According to r²SCAN, SiC in #216 (under [100] uniaxial compressive stress) has a d(Si–C) of the most stretched bond at compressive strain ε_c = 0% of 1.886 angstrom, a d(Si–C) of the most stretched bond at compressive strain ε_c = 0.8% of 1.883 angstrom, a d(Si–C) of the most stretched bond at compressive strain ε_c = 2% of 1.880 angstrom, a d(Si–C) of the most stretched bond at compressive strain ε_c = 4% of 1.875 angstrom, a d(Si–C) of the most stretched bond at compressive strain ε_c = 6% of 1.871 angstrom and a d(Si–C) of the most stretched bond at compressive strain ε_c = 8% of 1.867 angstrom.